Compound; Case; Functional; Remark; log10(net TOF / s⁻¹) at 150 °C, without competing reactions; log10(net TOF / s⁻¹) at 250 °C, without competing reactions; log10(net TOF / s⁻¹) at 350 °C, without competing reactions
bare C54-phase TiSi2(001); "reaction Ru(tmm)(CO)3 → Ru(tmm)(CO)2* + CO* (Ru(tmm)(CO)3 = tricarbonyl(trimethylenemethane)ruthenium) at a full inhibitor layer of acetic acid (bound by AcOH → C2H3O2* + H*; 3.2 per nm²), less one molecule per cell,, surface cell area 1.57 nm², p = 10 Pa"; transition-state theory on optB88-vdW//r²SCAN+rVV10; "not checked against measurements; a spectator ligand has slipped on or left its metal; from a constrained structure, not a true saddle; its electronic state is in doubt; the product can fall back, so it assumes a further step that takes 1 s; the slab has a lower form; with estimated vibrations"; -11.3; -12.1; -12.6